At the r2SCAN ΔSCF level, an O atom (neighbours Zn at 1.95 Å (which has 4 O), In at 2.16 Å (5 O), In at 2.17 Å (6 O), In at 2.47 Å (5 O)) in amorphous indium zinc oxide with an atomic In:Zn ratio of 5:1 (defect-free, melt-quenched sample 5) (remark: not checked against measurements; a learned potential made the glass) shows an O 1s core-level binding energy shift relative to the O average in the defect-free film of 0.31 eV.
According to r2SCAN ΔSCF on HSE06 geometries, an O atom (bonded to 2 Si at 1.65 to 1.67 Å with an angle of 138°; 2.4 Å from the defect's centre; 0.1 Å into the Si0.75Ge0.25 from the Si0.75Ge0.25/SiO2 interface at the channel's upper face) at a Si dangling bond (backed by one Ge, one O and one Si) with added Br (charge 0; 0.2 Å into the Si0.75Ge0.25 from the Si0.75Ge0.25/SiO2 interface at the channel's upper face) in a stack of HfO2/SiO2 gate stack on Si0.75Ge0.25(001) biaxially strained to Si (remark: atoms' shifts narrowly missed their lab check; one small model of the interface; the alloy is an ordered stand-in) has a defect-induced shift in the O 1s binding energy of the same atom of 0.16 eV.
At the HSE06 ΔSCF level, an O atom (bonded to 1 H at 0.96 Å, 1 Zn at 2.11 Å and 2 In at 2.16 to 2.25 Å; bonded to the added H; 2.1 Å into the amorphous InGaZnO4 from the interface) at a Ga vacancy with added 3 H (charge 0; 3.0 Å into the amorphous InGaZnO4 from the interface) in a stack of amorphous InGaZnO4 with an amorphous SiO2 overlayer (remark: atoms' shifts narrowly missed their lab check; one small model of the interface; includes a wider rearrangement of the stack; an unsure alignment; atoms move off their sites) shows an O 1s CLS vs. mean BE inside defect-free a-InGaZnO4 of 1.77 eV.
According to PBEsol ΔSCF on r2SCAN+rVV10 geometries, a surface O atom (bonded to N of the adsorbate; 2.7 Å above the adsorbate-free surface's top heavy atom) beside reacted NF3 (split into NO (with O from the slab, on La and O) and 3 × F (on La)) on adsorbate-free hexagonal La2O3(0001) (0.83 nm⁻² coverage) (remark: its lab check passed, but had no case like this; the substrate's O line converged slowly; other products may be lower; a little less sure, as it converged slowly) has a ΔBE(O 1s) vs. the substrate peak of 3.97 eV.